Within r2SCAN, Pd2In3 (P-3m1) (-1.2% (0001) biaxial strain) is found to have an electronic density of states near the Fermi level (within about 0.2 eV) of 0.261 states/eV per atom and an average in-plane stress (tensile positive) of -2.455 GPa. Fe5Pt3 (I4/mmm) was studied in SCAN+rVV10, where its electronic density of states near the Fermi level (within about 0.2 eV) equals 0.796 states/eV per atom, its spin polarisation near the Fermi level equals -65.51 % and its max. atomic spin moment ms equals 3.153 Bohr magnetons. Ti2AlN (P63/mmc) (-1.5% biaxial strain in the (11-20) plane) was studied in BLYP, where its electronic density of states near the Fermi level (within about 0.2 eV) equals 0.464 states/eV per atom. layered perovskite Sr2RuO4 (I4/mmm) (P = 15 GPa) was studied in PBEsol, where its electronic density of states near the Fermi level (within about 0.2 eV) equals 0.417 states/eV per atom. InBi3Se2Te4 (Imm2) was studied in MS-PBEl, where its electronic density of states near the Fermi level (within about 0.2 eV) equals 0.519 states/eV per atom. Within r2SCAN, Pt2B (P63/mmc) is found to have an electronic density of states near the Fermi level (within about 0.2 eV) of 0.537 states/eV per atom. MgAg5Al4 (P4/mmm) was studied in LDA (remark: doubtful: it relaxed to a cell whose proportions differ from the given one's by over 8%), where its electronic density of states near the Fermi level (within about 0.2 eV) equals 0.241 states/eV per atom. Within v2-sregTM, Mn2AuSnS4 (I-42m) is found to have an electronic density of states near the Fermi level (within about 0.2 eV) of 0.576 states/eV per atom and a max. atomic spin moment ms of 3.872 Bohr magnetons. MgZr4N5 (Immm) was studied in r2SCAN, where its electronic density of states near the Fermi level (within about 0.2 eV) equals 0.241 states/eV per atom. Within vdW-DF-C09, AgIn2LaBi2 (P-3m1) (cell parameters taken from AgLi2LaBi2) is found to have an electronic density of states near the Fermi level (within about 0.2 eV) of 0.561 states/eV per atom. PdPb (Cmcm) was studied in PBEsol, where its electronic density of states near the Fermi level (within about 0.2 eV) equals 0.509 states/eV per atom, its avg. Fermi velocity vF equals 8.175 10⁵ m/s, its polycrystalline shear modulus in the Voigt-Reuss-Hill approximation equals 25.67 GPa, its isotropic Young's modulus in the Voigt–Reuss–Hill (VRH) scheme equals 70.89 GPa, its single-crystal elastic constant C11 equals 116.2 GPa and its single-crystal elastic constant C12 equals 91.12 GPa. Zr4FeCo (I422) was studied in PBEsol, where its electronic density of states near the Fermi level (within about 0.2 eV) equals 0.991 states/eV per atom.